DFT results

1. initially bare amorphous InGaZnO4, then with 7.7 HF per nm² added, recoil ejection of InF from the surface, kick along the outward normal to the group InF as a whole, which has 3 In-O and 2 In-F bonds to the surface and whose In lies 1.80 Å below the highest atom, 1.16 nm² cell at 0 K: r²SCAN (remark: a learned potential made the glass) average Bader charge on the bonded O neighbours prior to recoil -1.27 e
2. fluorinated monoclinic HfO2(001), with 7.6 bridging F per nm², then modified (added HF: 0.9 per nm²), recoil ejection of HfF3 from the surface, kick along the outward normal to the group HfF3 as a whole with ligands that it shared with its neighbours, which has 4 Hf-O and 2 F-Hf bonds to the surface and whose Hf lies 1.74 Å below the highest atom, 1.06 nm² cell at 0 K: r²SCAN average Bader charge on the bonded O neighbours prior to recoil -1.33 e